Simulation summary

Within GLLB-SC, rhombohedral BaTiO3 (R3m) (+1.6% uniaxial strain along [0001]) is found to have an average electron effective mass of 1.32 m_0. Measurements on unstrained BaTiO3 (P4mm) find an electron mass of 6.5 m_e.

AlInO₃ (P6₃/mmc) was studied in DFT-PBE, where its average electron effective mass equals 0.26 m_0.

Ag5PS4Cl2 (Amm2) (-0.8% biaxial strain in the (010) plane) was studied in DFT (LDA), where its average electron effective mass equals 0.23 m_0.

MgTe₃Zn₂ (Imm2) was studied in DFT-PBE, where its average electron effective mass equals 0.11 m_0.

HO₄RbS (P2₁/c) was studied in DFT-PBE, where its average electron effective mass equals 0.52 m_0.

Within WC, rhombohedral Al4C3 (R-3m) (+3.6% biaxial strain in the (11-20) plane) (remark: doubtful) is found to have an average electron effective mass of 0.35 m_0.

CuScF4 (R-3m) was studied in DFT-PBE, where its average electron effective mass equals 0.62 m_0.

vacancy-ordered double perovskite K2TiCl6 (Fm-3m) was studied in DFT-PBEsol (remark: doubtful), where its average electron effective mass equals 2.04 m_0.

CsKH6SnO6 (R3) was studied in DFT-r2SCAN, where its average electron effective mass equals 0.43 m_0.

Within WC, InN₃ScY (P3m1) is found to have an average electron effective mass of 0.46 m_0.

Within mBJ, ordered PbZr₀.₅Ti₀.₅O₃ (Amm2) is found to have an average electron effective mass of 1.19 m_0.

Within DFT-PBEsol, SrCaGaTaO6 (I-4) (+3.6% biaxial strain in the (001) plane, other dimensions held) is found to have an average electron effective mass of 0.64 m_0.

wurtzite SeZn (P6₃mc) was studied in WC, where its average electron effective mass equals 0.09 m_0. Experimentally, SeZn (cubic, F-43m) has an electron mass of 0.16 m_e.

PbSiCl6 (C2) (-2.4% uniaxial strain along [100]) was studied in RPBE+D3, where its average electron effective mass equals 1.77 m_0.

Ba2ZrSnO6 (Fm-3m) was studied in DFT-PBEsol, where its average electron effective mass equals 0.46 m_0.

Na2ZnSiO4 (C2221) was studied in DFT-PBEsol, where its average electron effective mass equals 0.42 m_0.

ordered In₀.₂₅Ga₀.₇₅P (Pm) was studied in DFT-PBE, where its average electron effective mass equals 0.11 m_0.

C₂K₂Pt (P3̄m1) (under uniaxial strain of +1% in the [112̄0] direction) was studied in DFT-r2SCAN (remark: doubtful), where its average electron effective mass equals 0.26 m_0.

A two-dimensional structure of ordered W₀.₅Mo₀.₅Te₂ was studied in GLLB-SC, where its average electron effective mass equals 0.45 m_0.

pyrite-type AlHO₂ (under uniaxial strain of +2.4% in the [001] direction) was studied in SCAN, where its average electron effective mass equals 0.38 m_0.

Br₅Cs₃Zn (I4/mcm) was studied in DFT-r2SCAN, where its average electron effective mass equals 0.41 m_0.

Within LDA (VWN), TiSnS4 (P-3m1) (remark: doubtful: the gap is so narrow that the bands may be inverted) is found to have an average electron effective mass of 0.62 m_0.

Within RPBE, F₆NaSb (Fm3̄m) (under uniaxial strain of +1.6% in the [110] direction) is found to have an average electron effective mass of 0.96 m_0.

Within DFT-r2SCAN, a two-dimensional structure of ordered WS₀.₅Se₁.₅ (uniaxially strained in-plane by +3%, normal to a shortest lattice vector, remaining dimensions unchanged) is found to have an average electron effective mass of 0.30 m_0.

Within DFT-PBE, ottemannite Sn2S3 (Pnma) (+0.75% shear strain between [010] and [001]) (remark: doubtful) is found to have an average electron effective mass of 0.51 m_0.

Ge5Si7 (P3m1) was studied in PBE+D2, where its average electron effective mass equals 0.25 m_0.

AlN (P6₃/mmc) was studied in r2SCAN+rVV10, where its average electron effective mass equals 0.31 m_0.

Within DFT-r2SCAN, GaAl6N7 (R3m) is found to have an average electron effective mass of 0.39 m_0.

Within PBE+D3(BJ), YTaBr7Cl (P1) (+2.4% biaxial strain in the (100) plane) (remark: doubtful) is found to have an average electron effective mass of 1.91 m_0.

Within DFT-PBE, InGaAlP3 (P3m1) is found to have an average electron effective mass of 0.13 m_0.

STeW (Cm) (under uniaxial strain of -1.6% in the [100] direction) was studied in DFT (LDA) (remark: doubtful), where its average electron effective mass equals 0.54 m_0.

rock-salt FK was studied in DFT-PBE, where its average electron effective mass equals 0.54 m_0.